HSE06 hybrid DFT predicts that an oxygen vacancy paired with an yttrium atom occupying an aluminum lattice site (V_O–Y_Al) in alpha-alumina (charge -1, spin 1/2, about C1 symmetry, nucleus: Al with 5 O at 1.82 to 2.05 Å, 2.7 Å from the atom with the most spin) (remark: the isotropic part lacks core polarization) has a principal ²⁷Al hyperfine value (smallest in size) of 444 MHz, a principal ²⁷Al hyperfine value (middle in size) of 444 MHz and a principal ²⁷Al hyperfine value (largest in size) of 513 MHz.

HSE06 hybrid DFT gives a zinc atom occupying an aluminum lattice site paired with a calcium atom occupying an aluminum lattice site (Zn_Al–Ca_Al) in 2H-aluminum nitride (charge 0, spin 1, about C1 symmetry, nucleus: Al with 4 N at 1.86 to 1.90 Å, 1.9 Å from the atom with the most spin, the lower in isotropic coupling's size of 2 such) (remark: the isotropic part lacks core polarization) a principal ²⁷Al hyperfine value (smallest in size) of -12.4 MHz, a principal ²⁷Al hyperfine value (middle in size) of -13.7 MHz and a principal ²⁷Al hyperfine value (largest in size) of -14.0 MHz.